When rhombohedral GeSiCSn (11-20) (R3m) (7.5 Å film) is calculated with GGA-PBEsol, the electron affinity (EA) is 4.37 eV. When monoclinic PdNi (001) (C2/m) (8.6 Å film) is calculated with MACE-MPA-0 (machine-learned potential), the surface energy is 1.74 J m⁻². When a neutral Zr monovacancy in a sheet of Zr₂TiSe₆ (36-atom cell) is calculated with HSE (remark: doubtful), the total magnetic moment per cell is 0.000 μ_B. We ran LDA on orthorhombic Li₄Bi₂NbSbO₁₂ (Imm2) (remark: doubtful: it includes the strain energy of another functional's geometry) and found that its ΔE_mix vs. Amm2 Li₂BiNbO₆ and Amm2 Li₂BiSbO₆ is 1.319 meV atom⁻¹.